1. HCOOH adsorbed on the MeCp-precovered Ru(0001) surface (1.9 MeCp/nm²), 1.59 nm² cell: optB88-vdW//rev-vdW-DF2 (remark: the same calculation in rev-vdW-DF2 missed its lab check on clean surfaces) adsorbate binding energy (negative = attractive) -0.86 eV